Simulation summary

orthorhombic In2Ga2AsSb3 (space group Imm2) (at 0.5 GPa) was studied in r2SCAN, where its lattice constant a equals 5.481 Å, its cell length b equals 5.511 Å, its c-axis length equals 13.97 Å, its mass per unit volume equals 6.371 g/cm^3, its average distance from each atom to its closest neighbor equals 2.713 Å and its ⟨d⟩ from the Ga site to its 6 NNs equals 2.985 Å.

rhombohedral ordered AlP0.5As0.5 (space group R3m) (under uniaxial strain of -3% in the [0001] direction) was studied in GW (G₀W₀@PBE), where its calculated VBM–CBM gap equals 1.89 eV.

Within PBEsol, a nanosheet of Cr2PbGeI2 (ε_biax = +0.5% in plane) is found to have a magnetic moment of 1.36 μ_B/atom.

ThCr2Si2-type BaNi2As2 (biaxially strained by +1.5% in the (001) plane) was studied in PBEsol, where its volume per atom equals 19.6 Å³ per atom.

Within rev-vdW-DF2, tetragonal CuNb2MoCo8 (space group P-4m2) (cell parameters taken from TiNb2MoCo8) is found to have a density of states within about 0.4 eV of the Fermi energy of 1.522 states/eV per atom, a spin polarization around the Fermi energy of -24.76 % and a largest single-site spin moment (m_max) of 0.820 Bohr magnetons.

tetragonal Ga2AlN3 (space group I-4m2) ([100], [001] shear strain component = +4.5%) was studied in PBEsol (remark: without LO-TO splitting), where its maximum zone-center phonon frequency (no LO-TO splitting) equals 735 cm-1.

Within BLYP, hexagonal Sc7V (space group P-6m2) is found to have a density of states within about 0.2 eV of the Fermi energy of 1.929 states/eV per atom, a spin polarization around the Fermi energy of 8.53 % and a largest single-site spin moment (m_max) of 1.422 Bohr magnetons.

InScN2 (space group P-4m2) (+1% biaxial strain in the (001) plane, other dimensions held) was studied in revPBE, where its calculated VBM–CBM gap equals 1.35 eV.